Mo(C2H4)Cp2Cl adsorbed on Mo(110) / rev-vdW-DF2 (remark: some starts fell apart, so it may be short-lived) / shortest Mo_ads–Mo_surf distance 2.49 Å / shortest interfacial C–Mo bond, adsorbate C to surface Mo 2.15 Å / shortest interfacial H–Mo bond, adsorbate H to surface Mo 2.11 Å / shortest interfacial Cl–Mo bond, adsorbate Cl to surface Mo 2.60 Å / longest Mo-C bond length in the adsorbate 2.52 Å / max. C-C bond length (adsorbate) 1.52 Å